Relaxed structures from a DFT study of interstitial Cl at the Lomer edge dislocation in Ge (Fd-3m)

They can include metastable forms and reference structures, such as a clean host or a free molecule. Learned potentials proposed many of the starting structures, and made any amorphous part.

The defect in the dipole's cell (ClGe560, charge +1), relaxed in r2SCAN:
561
Lattice="19.962 -20.1924 -2.0262 19.9653 20.1924 1.9898 0 0 16.0607" pbc="T T T"
Ge 20.049 -18.035 -0.02
Ge 18.165 -16.553 -0.021
Ge 22.153 -16.593 -0.023
Ge 20.496 -12.273 -0.022
Ge 24.503 -12.274 -0.025
Ge 16.599 -12.207 -0.018
Ge 12.66 -12.087 -0.015
Ge 10.646 -10.766 -0.009
Ge 14.669 -10.767 -0.016
Ge 18.57 -10.789 -0.019
Ge 22.503 -10.821 -0.025
Ge 26.569 -10.849 -0.027
Ge 8.642 -6.777 -0.007
Ge 12.639 -6.777 -0.013
Ge 16.519 -6.61 -0.017
Ge 20.397 -6.486 -0.024
Ge 24.426 -6.455 -0.031
Ge 28.549 -6.316 -0.034
Ge 32.674 -6.318 -0.036
Ge 10.641 -5.482 -0.009
Ge 6.775 -5.271 -0.007
Ge 14.509 -5.27 -0.011
Ge 18.358 -5.054 -0.019
Ge 22.339 -5.028 -0.023
Ge 26.389 -4.956 -0.022
Ge 34.833 -4.959 -0.027
Ge 30.611 -4.813 -0.037
Ge 9.394 -1.317 -0.01
Ge 11.887 -1.318 -0.007
Ge 5.637 -0.825 -0.004
Ge 15.643 -0.824 -0.016
Ge 1.607 -0.745 -0.002
Ge 19.679 -0.745 -0.02
Ge 23.727 -0.682 -0.022
Ge 37.496 -0.685 -0.035
Ge 27.837 -0.546 -0.017
Ge 33.391 -0.546 -0.025
Ge 19.684 -19.443 1.987
Ge 22.338 -15.159 1.985
Ge 18.361 -15.133 1.985
Ge 20.397 -13.7 1.985
Ge 24.425 -13.74 1.982
Ge 16.527 -13.576 1.99
Ge 10.641 -9.428 1.997
Ge 14.666 -9.426 1.99
Ge 18.57 -9.395 1.988
Ge 22.505 -9.368 1.982
Ge 26.571 -9.345 1.981
Ge 30.609 -9.335 1.979
Ge 8.626 -8.109 2.001
Ge 12.66 -8.108 1.996
Ge 16.596 -7.981 1.991
Ge 20.497 -7.913 1.985
Ge 24.503 -7.917 1.981
Ge 28.58 -7.829 1.98
Ge 10.64 -4.18 1.998
Ge 6.868 -3.91 2.001
Ge 14.412 -3.91 1.995
Ge 18.157 -3.638 1.986
Ge 22.136 -3.592 1.982
Ge 26.226 -3.491 1.981
Ge 34.995 -3.492 1.975
Ge 30.616 -3.317 1.981
Ge 8.868 -2.606 1.997
Ge 12.413 -2.606 2.001
Ge 5.194 -2.222 2.004
Ge 16.088 -2.22 1.993
Ge 20.038 -2.152 1.99
Ge 24.049 -2.106 1.986
Ge 37.172 -2.109 1.971
Ge 28.231 -2.019 1.981
Ge 32.992 -2.017 1.974
Cl 30.607 -0.414 1.975
Ge 8.274 1.968 2.001
Ge 13.01 1.967 1.996
Ge 4.107 2.11 2.005
Ge 17.179 2.108 1.992
Ge 21.205 2.155 1.989
Ge 25.167 2.219 1.986
Ge 36.059 2.22 1.971
Ge 28.838 2.604 1.976
Ge 32.387 2.604 1.98
Ge 10.64 3.238 1.998
Ge 6.303 3.494 2.001
Ge 14.982 3.491 1.996
Ge 19.1 3.596 1.994
Ge 23.094 3.636 1.992
Ge 26.845 3.914 1.983
Ge 34.383 3.913 1.975
Ge 30.613 4.18 1.979
Ge 8.621 7.827 1.999
Ge 12.669 7.825 1.996
Ge 16.75 7.915 1.995
Ge 20.758 7.915 1.991
Ge 24.654 7.983 1.986
Ge 28.593 8.104 1.982
Ge 10.645 9.335 1.998
Ge 14.683 9.34 1.995
Ge 18.75 9.367 1.993
Ge 22.683 9.4 1.988
Ge 26.587 9.424 1.987
Ge 24.73 13.58 1.986
Ge 16.833 13.732 1.989
Ge 20.856 13.701 1.99
Ge 22.894 15.133 1.988
Ge 18.918 15.161 1.991
Ge 20.05 -18.035 3.995
Ge 22.154 -16.593 3.992
Ge 18.174 -16.546 3.995
Ge 20.497 -12.272 3.993
Ge 24.503 -12.273 3.99
Ge 16.6 -12.206 3.997
Ge 12.661 -12.083 3.999
Ge 10.646 -10.764 4.006
Ge 14.67 -10.765 3.999
Ge 18.571 -10.788 3.996
Ge 22.503 -10.82 3.991
Ge 26.569 -10.849 3.989
Ge 8.641 -6.777 4.008
Ge 12.639 -6.776 4.002
Ge 16.519 -6.61 3.998
Ge 20.398 -6.485 3.991
Ge 24.426 -6.455 3.993
Ge 28.547 -6.317 3.994
Ge 32.676 -6.319 3.991
Ge 10.641 -5.482 4.006
Ge 6.775 -5.271 4.008
Ge 14.509 -5.27 4.004
Ge 18.358 -5.054 3.996
Ge 22.339 -5.026 3.991
Ge 26.388 -4.956 3.985
Ge 34.832 -4.958 3.977
Ge 30.611 -4.816 3.996
Ge 9.394 -1.318 4.005
Ge 11.887 -1.318 4.008
Ge 5.637 -0.825 4.012
Ge 15.643 -0.824 4
Ge 1.607 -0.746 4.014
Ge 19.679 -0.744 3.996
Ge 23.726 -0.682 3.991
Ge 37.496 -0.684 3.978
Ge 27.837 -0.546 3.979
Ge 33.39 -0.547 3.972
Ge 7.863 0.551 4.009
Ge 13.418 0.552 4.004
Ge 3.761 0.692 4.012
Ge 17.524 0.691 4.001
Ge 21.571 0.748 3.998
Ge 25.617 0.826 4.002
Ge 35.611 0.827 3.986
Ge 29.361 1.343 4.013
Ge 31.862 1.339 4.014
Ge 10.643 4.774 4.006
Ge 6.437 4.956 4.008
Ge 14.851 4.954 4.003
Ge 18.914 5.029 4.001
Ge 22.893 5.055 3.996
Ge 26.739 5.274 3.99
Ge 34.483 5.275 3.983
Ge 30.611 5.478 3.99
Ge 8.592 6.308 4.006
Ge 12.694 6.306 4.004
Ge 16.824 6.448 4.003
Ge 20.856 6.488 4
Ge 24.73 6.613 3.995
Ge 28.615 6.775 3.993
Ge 32.611 6.775 3.985
Ge 14.685 10.844 4.003
Ge 18.75 10.819 4.001
Ge 22.683 10.794 3.995
Ge 26.583 10.766 3.993
Ge 24.656 12.209 3.993
Ge 16.752 12.271 4.001
Ge 20.757 12.274 3.997
Ge 12.675 12.362 4.003
Ge 19.119 16.596 3.998
Ge 23.09 16.55 3.997
Ge 21.216 18.038 3.995
Ge 19.679 -19.443 6.002
Ge 22.338 -15.16 6.001
Ge 18.364 -15.13 6.003
Ge 20.4 -13.697 6.001
Ge 24.426 -13.74 5.998
Ge 16.535 -13.568 6.01
Ge 10.641 -9.426 6.011
Ge 14.666 -9.424 6.005
Ge 18.572 -9.393 6.002
Ge 22.503 -9.37 6
Ge 26.569 -9.349 6
Ge 30.609 -9.335 5.994
Ge 8.626 -8.107 6.017
Ge 12.661 -8.106 6.011
Ge 16.597 -7.98 6.007
Ge 20.498 -7.912 6
Ge 24.501 -7.921 6
Ge 28.577 -7.832 5.999
Ge 10.64 -4.18 6.014
Ge 6.865 -3.91 6.016
Ge 14.415 -3.91 6.011
Ge 18.167 -3.638 6.001
Ge 22.157 -3.592 5.998
Ge 26.274 -3.49 5.993
Ge 34.95 -3.493 5.987
Ge 30.614 -3.242 5.984
Ge 8.867 -2.606 6.013
Ge 12.414 -2.607 6.016
Ge 5.188 -2.223 6.019
Ge 16.094 -2.22 6.008
Ge 20.051 -2.152 6.004
Ge 24.077 -2.104 5.998
Ge 37.145 -2.105 5.983
Ge 28.24 -1.958 5.989
Ge 32.984 -1.959 5.982
Ge 8.274 1.968 6.016
Ge 13.009 1.967 6.011
Ge 4.107 2.11 6.02
Ge 17.178 2.108 6.008
Ge 21.203 2.155 6.004
Ge 25.158 2.229 5.999
Ge 36.067 2.231 5.985
Ge 28.815 2.626 6.008
Ge 32.41 2.624 6.009
Ge 10.64 3.238 6.013
Ge 6.303 3.494 6.016
Ge 14.981 3.491 6.012
Ge 19.098 3.596 6.01
Ge 23.086 3.642 6.008
Ge 26.825 3.933 6.012
Ge 34.401 3.932 6.004
Ge 30.614 4.178 6.001
Ge 8.621 7.827 6.014
Ge 12.669 7.825 6.012
Ge 16.75 7.915 6.01
Ge 20.757 7.915 6.006
Ge 24.654 7.984 6.001
Ge 28.591 8.11 5.996
Ge 10.645 9.335 6.013
Ge 14.683 9.341 6.011
Ge 18.749 9.366 6.009
Ge 22.682 9.4 6.003
Ge 26.585 9.427 6.002
Ge 24.729 13.58 6.001
Ge 16.832 13.733 6.013
Ge 20.855 13.701 6.006
Ge 22.894 15.134 6.003
Ge 18.917 15.161 6.005
Ge 20.047 -18.037 8.011
Ge 22.151 -16.594 8.007
Ge 18.17 -16.548 8.009
Ge 20.498 -12.271 8.01
Ge 24.503 -12.275 8.007
Ge 16.606 -12.195 8.013
Ge 12.661 -12.077 8.016
Ge 26.569 -10.851 8.006
Ge 10.646 -10.759 8.021
Ge 14.672 -10.762 8.015
Ge 18.577 -10.782 8.011
Ge 22.503 -10.821 8.007
Ge 8.641 -6.776 8.024
Ge 12.639 -6.776 8.018
Ge 16.521 -6.61 8.014
Ge 20.4 -6.485 8.007
Ge 24.432 -6.449 8.005
Ge 28.561 -6.306 8.002
Ge 32.661 -6.307 8
Ge 10.641 -5.482 8.022
Ge 6.774 -5.271 8.024
Ge 14.51 -5.27 8.02
Ge 18.361 -5.054 8.011
Ge 22.343 -5.027 8.007
Ge 26.403 -4.951 8.003
Ge 34.817 -4.954 7.996
Ge 30.611 -4.77 7.996
Ge 9.394 -1.318 8.021
Ge 11.887 -1.318 8.024
Ge 5.634 -0.826 8.027
Ge 15.645 -0.825 8.015
Ge 1.602 -0.747 8.028
Ge 19.683 -0.746 8.011
Ge 23.734 -0.687 8.006
Ge 37.488 -0.688 7.992
Ge 27.843 -0.547 8.002
Ge 33.383 -0.548 7.995
Ge 7.862 0.551 8.024
Ge 13.419 0.551 8.019
Ge 3.758 0.691 8.027
Ge 17.527 0.691 8.016
Ge 21.576 0.748 8.012
Ge 25.615 0.831 8.006
Ge 35.612 0.832 7.991
Ge 29.366 1.332 8.001
Ge 31.861 1.332 8.003
Ge 10.643 4.774 8.021
Ge 6.437 4.956 8.024
Ge 14.851 4.954 8.019
Ge 18.913 5.029 8.016
Ge 22.89 5.058 8.013
Ge 26.731 5.288 8.013
Ge 34.49 5.289 8.008
Ge 30.611 5.491 7.998
Ge 8.592 6.307 8.022
Ge 12.694 6.306 8.019
Ge 16.823 6.448 8.019
Ge 20.854 6.49 8.016
Ge 24.722 6.623 8.015
Ge 28.613 6.784 8.007
Ge 32.613 6.783 8
Ge 14.687 10.841 8.022
Ge 18.752 10.817 8.018
Ge 22.682 10.795 8.01
Ge 26.583 10.768 8.008
Ge 24.656 12.21 8.009
Ge 16.754 12.268 8.019
Ge 20.756 12.275 8.012
Ge 12.678 12.359 8.022
Ge 19.098 16.596 8.013
Ge 23.08 16.551 8.012
Ge 21.203 18.038 8.01
Ge 19.679 -19.443 10.018
Ge 22.337 -15.161 10.015
Ge 18.363 -15.131 10.016
Ge 20.398 -13.699 10.015
Ge 24.424 -13.742 10.013
Ge 16.535 -13.568 10.015
Ge 10.641 -9.425 10.029
Ge 14.667 -9.423 10.022
Ge 18.572 -9.392 10.021
Ge 22.506 -9.368 10.014
Ge 26.573 -9.343 10.012
Ge 30.609 -9.334 10.009
Ge 8.626 -8.107 10.033
Ge 12.661 -8.106 10.027
Ge 16.598 -7.979 10.023
Ge 20.499 -7.912 10.017
Ge 24.505 -7.917 10.013
Ge 28.584 -7.824 10.011
Ge 10.64 -4.18 10.029
Ge 6.864 -3.909 10.032
Ge 14.416 -3.909 10.026
Ge 18.168 -3.638 10.017
Ge 22.16 -3.592 10.014
Ge 26.277 -3.489 10.011
Ge 34.946 -3.491 10.006
Ge 30.614 -3.24 10.01
Ge 8.867 -2.606 10.028
Ge 12.414 -2.606 10.032
Ge 5.187 -2.223 10.034
Ge 16.095 -2.22 10.024
Ge 20.053 -2.152 10.02
Ge 24.08 -2.103 10.016
Ge 37.142 -2.105 10.001
Ge 28.248 -1.96 10.012
Ge 32.977 -1.96 10.006
Ge 8.273 1.967 10.031
Ge 13.01 1.967 10.026
Ge 4.106 2.109 10.035
Ge 17.18 2.107 10.022
Ge 21.206 2.153 10.019
Ge 25.163 2.222 10.015
Ge 36.062 2.224 10.001
Ge 28.842 2.615 10.006
Ge 32.385 2.614 10.009
Ge 10.64 3.237 10.028
Ge 6.302 3.493 10.031
Ge 14.982 3.491 10.027
Ge 19.101 3.595 10.024
Ge 23.09 3.64 10.022
Ge 26.839 3.917 10.012
Ge 34.389 3.916 10.006
Ge 30.614 4.193 10.008
Ge 8.621 7.826 10.03
Ge 12.669 7.825 10.027
Ge 16.75 7.914 10.027
Ge 20.756 7.916 10.023
Ge 24.647 7.995 10.017
Ge 28.591 8.114 10.012
Ge 10.645 9.335 10.028
Ge 14.683 9.339 10.028
Ge 18.749 9.366 10.025
Ge 22.676 9.407 10.019
Ge 26.584 9.429 10.017
Ge 24.728 13.581 10.017
Ge 16.826 13.739 10.025
Ge 20.853 13.701 10.021
Ge 22.891 15.134 10.019
Ge 18.913 15.162 10.02
Ge 20.049 -18.036 12.026
Ge 22.153 -16.593 12.022
Ge 18.173 -16.546 12.023
Ge 20.495 -12.274 12.024
Ge 24.502 -12.275 12.019
Ge 16.6 -12.206 12.028
Ge 12.662 -12.083 12.032
Ge 26.568 -10.851 12.017
Ge 10.646 -10.764 12.037
Ge 14.671 -10.765 12.03
Ge 18.571 -10.789 12.027
Ge 22.501 -10.823 12.02
Ge 8.641 -6.776 12.04
Ge 12.639 -6.776 12.034
Ge 16.521 -6.61 12.029
Ge 20.401 -6.485 12.023
Ge 24.432 -6.449 12.019
Ge 28.561 -6.306 12.019
Ge 32.661 -6.308 12.017
Ge 10.641 -5.482 12.037
Ge 6.774 -5.271 12.039
Ge 14.51 -5.27 12.035
Ge 18.361 -5.054 12.027
Ge 22.343 -5.026 12.023
Ge 26.404 -4.952 12.021
Ge 34.817 -4.954 12.015
Ge 30.611 -4.771 12.022
Ge 9.394 -1.318 12.036
Ge 11.887 -1.318 12.039
Ge 5.634 -0.826 12.042
Ge 15.646 -0.825 12.03
Ge 1.602 -0.747 12.044
Ge 19.684 -0.746 12.026
Ge 23.734 -0.687 12.024
Ge 37.488 -0.689 12.011
Ge 27.845 -0.547 12.021
Ge 33.384 -0.548 12.015
Ge 7.862 0.551 12.039
Ge 13.419 0.551 12.034
Ge 3.758 0.692 12.042
Ge 17.527 0.69 12.031
Ge 21.577 0.748 12.029
Ge 25.616 0.831 12.027
Ge 35.613 0.831 12.012
Ge 29.366 1.334 12.012
Ge 31.861 1.331 12.014
Ge 10.643 4.773 12.036
Ge 6.437 4.955 12.039
Ge 14.851 4.953 12.034
Ge 18.914 5.028 12.031
Ge 22.892 5.057 12.027
Ge 26.733 5.287 12.01
Ge 34.491 5.289 12.004
Ge 30.612 5.491 12.017
Ge 8.593 6.307 12.037
Ge 12.693 6.305 12.034
Ge 16.825 6.446 12.033
Ge 20.855 6.488 12.03
Ge 24.723 6.621 12.02
Ge 28.614 6.783 12.019
Ge 32.614 6.783 12.013
Ge 14.683 10.846 12.033
Ge 18.749 10.819 12.032
Ge 22.681 10.796 12.028
Ge 26.583 10.768 12.025
Ge 24.655 12.211 12.025
Ge 16.75 12.272 12.032
Ge 20.754 12.276 12.029
Ge 12.671 12.367 12.034
Ge 19.095 16.596 12.029
Ge 23.079 16.55 12.027
Ge 21.201 18.038 12.025
Ge 19.684 -19.443 14.033
Ge 22.337 -15.16 14.031
Ge 18.361 -15.134 14.034
Ge 20.397 -13.7 14.031
Ge 24.425 -13.74 14.028
Ge 16.527 -13.576 14.035
Ge 10.641 -9.428 14.043
Ge 14.666 -9.426 14.037
Ge 18.57 -9.396 14.034
Ge 22.503 -9.371 14.026
Ge 26.569 -9.349 14.023
Ge 30.609 -9.335 14.024
Ge 8.627 -8.109 14.047
Ge 12.66 -8.108 14.042
Ge 16.596 -7.981 14.037
Ge 20.496 -7.914 14.03
Ge 24.5 -7.921 14.025
Ge 28.577 -7.832 14.023
Ge 10.64 -4.18 14.044
Ge 6.865 -3.909 14.047
Ge 14.415 -3.909 14.041
Ge 18.167 -3.637 14.032
Ge 22.158 -3.592 14.029
Ge 26.275 -3.49 14.029
Ge 34.95 -3.494 14.025
Ge 30.615 -3.242 14.034
Ge 8.867 -2.606 14.043
Ge 12.414 -2.606 14.047
Ge 5.188 -2.222 14.05
Ge 16.094 -2.22 14.039
Ge 20.052 -2.152 14.036
Ge 24.078 -2.103 14.034
Ge 37.144 -2.106 14.019
Ge 28.242 -1.958 14.034
Ge 32.985 -1.959 14.028
Ge 8.274 1.967 14.046
Ge 13.01 1.967 14.041
Ge 4.107 2.11 14.05
Ge 17.179 2.108 14.037
Ge 21.203 2.154 14.034
Ge 25.158 2.229 14.031
Ge 36.067 2.23 14.018
Ge 28.816 2.623 14.007
Ge 32.41 2.626 14.007
Ge 10.64 3.238 14.043
Ge 6.303 3.493 14.046
Ge 14.981 3.491 14.042
Ge 19.099 3.595 14.04
Ge 23.086 3.642 14.036
Ge 26.828 3.932 14.015
Ge 34.402 3.932 14.007
Ge 30.613 4.178 14.016
Ge 8.621 7.826 14.044
Ge 12.669 7.825 14.041
Ge 16.751 7.914 14.039
Ge 20.758 7.914 14.037
Ge 24.654 7.984 14.031
Ge 28.592 8.109 14.029
Ge 10.645 9.335 14.043
Ge 14.683 9.339 14.039
Ge 18.751 9.365 14.038
Ge 22.683 9.4 14.034
Ge 26.586 9.426 14.032
Ge 24.728 13.581 14.032
Ge 16.825 13.739 14.039
Ge 20.852 13.702 14.037
Ge 22.891 15.134 14.034
Ge 18.913 15.162 14.037
Ge 13.418 0.551 16.049
Ge 17.525 0.691 16.046
Ge 21.572 0.748 16.044
Ge 25.617 0.828 16.033
Ge 35.613 0.826 16.017
Ge 29.367 1.34 16.004
Ge 31.867 1.342 16.003
Ge 14.851 4.954 16.049
Ge 18.914 5.029 16.046
Ge 22.893 5.055 16.045
Ge 26.739 5.274 16.034
Ge 34.484 5.274 16.028
Ge 30.612 5.477 16.027
Ge 12.694 6.306 16.049
Ge 16.824 6.448 16.048
Ge 20.856 6.488 16.046
Ge 24.73 6.614 16.04
Ge 28.616 6.775 16.036
Ge 32.611 6.775 16.028
Ge 14.687 10.841 16.045
Ge 18.752 10.816 16.044
Ge 22.684 10.793 16.041
Ge 26.584 10.765 16.04
Ge 24.657 12.209 16.04
Ge 16.754 12.267 16.043
Ge 20.757 12.273 16.043
Ge 12.679 12.359 16.047
Ge 19.097 16.596 16.045
Ge 23.08 16.551 16.042
Ge 21.203 18.038 16.041
Ge 7.863 0.551 16.055
Ge 3.761 0.692 16.057
Ge 10.643 4.774 16.051
Ge 6.437 4.956 16.054
Ge 8.592 6.307 16.052
